{"compound": "Ag1 Cl6 Rb2 Rh1", "space_group": "Fm-3m", "method": "LDA", "remark": "doubtful: it includes the strain energy of another functional's geometry", "formation enthalpy [eV atom⁻¹]": -1.4}
{"compound": "Co3 Pt5", "space_group": "Cmmm", "system": "spin polarisation off", "method": "PBEsol", "density of states within about 0.4 eV of the Fermi energy [states/eV per atom]": 2.005, "relative energy (reference: run with ferromagnetic initial moments) [meV per Co atom]": 309.9}
{"compound": "H1 S1 Y1", "space_group": "P-6m2", "method": "PBEsol", "cell length a [angstrom]": 3.702, "c [angstrom]": 3.680, "density [g cm⁻³]": 4.637, "mean nearest-neighbour distance [angstrom]": 2.365}
{"compound": "Hg1 Mg2 Se1 Te3 Zn1", "space_group": "Amm2", "method": "PET-OMat-S (machine-learned potential)", "formation enthalpy [eV atom⁻¹]": -0.7}
{"compound": "Fe1 Na2 O6 Ru1", "space_group": "R-3", "method": "r2SCAN+SOC", "magnetic moment per atom [Bohr magnetons per atom]": 0.5}
{"compound": "Mg3As2", "space_group": "C2/m", "method": "mBJ", "electron effective mass m* [m₀]": 0.36}
{"compound": "Ag1 K5 O2 Po1", "space_group": "P4/mmm", "method": "AK13", "one-third of the trace of the high-frequency dielectric tensor": 2.877, "isotropically averaged refractive index n(λ → ∞)": 1.696}
{"compound": "Cd1 Se3 Te1 Zn3", "space_group": "Imm2", "method": "PBEsol", "volume per atom [A^3/atom]": 25}
{"compound": "1T-niobium diselenide", "space_group": "P-3m1", "system": "ε = +2.4% along [1-100], all other strain components zero", "method": "r2SCAN+D3(BJ)", "mean nearest-neighbour distance [angstrom]": 2.603, "minimum distance from Nb to its nearest neighbors [angstrom]": 2.603, "longest Nb–X distance (X = first-shell neighbor) [angstrom]": 2.614}
{"compound": "C1 Si7", "space_group": "P-4m2", "system": "[110] axis strained uniaxially by +3%", "method": "r²SCAN", "cell length a [angstrom]": 3.691, "c [angstrom]": 10.35, "density [g cm⁻³]": 2.458, "mean nearest-neighbour distance [angstrom]": 2.230, "minimum distance from C to its nearest neighbors [angstrom]": 2.092, "longest C–X distance (X = first-shell neighbor) [angstrom]": 2.092}
{"compound": "B4 Mo1 W1", "space_group": "R-3m", "system": "R-3m chemical order, 0% hetero-pairs", "method": "GAM", "volume per atom [A^3/atom]": 9}
{"compound": "Ba2 O7 Sn2 Sr1", "space_group": "I4/mmm", "system": "at 15 GPa", "method": "HSE06", "electron effective mass m* [m₀]": 0.38}
{"compound": "Ag1 C2 Li1", "space_group": "P-6m2", "system": "(0001) plane strained biaxially by -3%", "method": "r²SCAN", "direction-averaged hole mass mh (harmonic mean) [m₀]": 1.227, "strain energy Es [meV atom⁻¹]": 6.836, "mean in-plane stress σ∥ (positive = tensile) [GPa]": -2.148}
{"compound": "Pd1 Sc2 Zr1", "space_group": "P4/mmm", "method": "PBEsol", "computed Eg [eV]": 0.0}
{"compound": "Ag2 Ge1 Hg1 Te4", "space_group": "Pmn21", "method": "HSE12s", "computed direct band gap [eV]": 0.367}
{"compound": "Mg1 O3 Sn2", "space_group": "Pmn21", "system": "(001) plane strained biaxially by +2%", "method": "PBEsol", "volume per atom [A^3/atom]": 19}
{"compound": "Cl6 Cs1 Mn1 Y1", "space_group": "P312", "method": "BLYP", "largest atomic spin magnetic moment [Bohr magnetons]": 4.489}
{"compound": "C10H8N2S2", "space_group": "P21/c", "system": "at 2 GPa", "method": "r2SCAN+D3(BJ)-ATM", "remark": "doubtful", "direction-averaged hole mass mh (harmonic mean) [m₀]": 1.125}
{"compound": "BaVAsO6", "space_group": "P312", "method": "r2SCAN+rVV10", "remark": "doubtful: it includes the strain energy of another functional's geometry", "formation enthalpy [eV atom⁻¹]": -2.4}
{"compound": "Sb1 Se2", "space_group": "Pa-3", "method": "rev-vdW-DF2", "volume per atom [A^3/atom]": 27}
{"compound": "Au1 Co1 Cu1 Ni2", "space_group": "P4mm", "system": "(001) plane strained biaxially by +1.6%", "method": "PBEsol", "magnetic moment per atom [Bohr magnetons per atom]": 0.5}
{"compound": "Ca2 Ga2 O5", "space_group": "Ima2", "system": "[010] axis strained uniaxially by +1.2%", "method": "mBJ", "computed Eg [eV]": 4.3}
{"compound": "Ge2H4O2SSe", "space_group": "Pc", "system": "at 1 GPa", "method": "PET-OMAD-S+D3(BJ) (machine-learned potential)", "volume per atom [A^3/atom]": 13}
{"compound": "Cd4 Hg1 S1 Te4", "space_group": "R3m", "method": "r²SCAN", "Debye temperature from elastic constants [K]": 160.9}